r2SCAN predicts that the (110) surface of BaSrTi2O6 [P4mm] has a surface energy σ of 1.18 J m-2.
r2SCAN predicts that Cd3BeSe4 [I-42m] has a magnetization M of 0.00 Bohr magnetons per atom.
r²SCAN+rVV10 predicts that AlAgSeS [Cc, #9] has a volume per atom of 22.5 Å³ per atom.
strained cells' levels (r²SCAN, without spin-orbit coupling) predicts that WSeS [P-3m1] has an electron DP constant of 2.5 eV.
r2SCAN gives ThSn2O6 [C2/m] a volume per atom of 14.5 Å³ per atom.
r2SCAN predicts that the (01-18) surface of ZnAlAsS [R3m] has a surface energy σ of 0.71 J m-2.
r2SCAN predicts that V$_{12}$O$_{29}$ [C2/m, #12] (remark: the magnetic order is undecided) has a magnetization M of 0.05 Bohr magnetons per atom.
r2SCAN predicts that Sc$_2$TeO$_6$ [P321, #150] has a largest eigenvalue of κ$_{lat}$ (r2SCAN, phonon BTE, T = 300 K) of 7.87 W m-1 K-1.
r2SCAN gives Ru$_3$V$_2$Si [Cmmm, #65] a magnetization M of 0.27 Bohr magnetons per atom.
r2SCAN predicts that Li3Sr3Cd [Imm2] has a ρ of 2.61 g/cm^3, a signed distance to the hull of all other phases (positive above) of 31 meV atom⁻¹ and a DOS(E$_F$) of 0.69 per eV per atom.
r2SCAN gives Sc$_3$RbSe$_4$ [P6$_3$/mmc, #194] a ρ of 4.69 g/cm^3, a signed distance to the hull of all other phases (positive above) of 18 meV atom⁻¹, an atomization energy per atom of 4.69 eV atom⁻¹ and a DOS(E$_F$) of 0.47 per eV per atom.
r2SCAN predicts that the (001) surface of La3Ta2N6 [I4/mmm] has a surface energy σ of 1.09 J m-2.
r2SCAN gives Cu$_4$Ho$_2$As$_5$ [I4/mmm, #139] a ρ(300 K) for 8 nm × 8 nm wire (r2SCAN, SOC-corrected where applicable) of 38.3 micro-ohm cm, an electron Drude lifetime τ$_D$ at T = 300 K from r2SCAN, with spin–orbit correction if any of 8.6 fs, a r2SCAN Ziman electron-phonon resistivity at 77 K, SOC-corrected where applicable of 6.35 micro-ohm cm, an ω$_p$ (r2SCAN + SOC correction, if any) of 4.23 eV, a phonon-limited TCR at 300 K (r2SCAN, including any SOC correction) of 0.347 % per K and an electrical resistivity anisotropy ratio (max/min) of 7.16.
r2SCAN gives MoSr$_3$O$_6$ [Cmc2$_1$, #36] a highest piezoelectric coupling k² for thickness-longitudinal vibration of 4.1 %, a largest d$_{33}$ over all crystal orientations of 7.4 pC/N, a maximum longitudinal piezoelectric stress coefficient of 0.58 C/m2, a highest longitudinal piezoelectric g constant of 81.4 mV m/N, a hydrostatic piezoelectric strain constant of 5.1 pC/N and a largest shear component of the piezoelectric tensor d$_{ij}$ of 13.9 pC/N.
r2SCAN gives the (0001) face of Hf$_3$ScN$_2$ [P-3m1, #164] a work function of 4.64 eV.
r2SCAN predicts that TiMg$_2$O$_4$ [C2/m, #12] has a high-frequency dielectric constant ε$_∞$ (r2SCAN) of 3.85.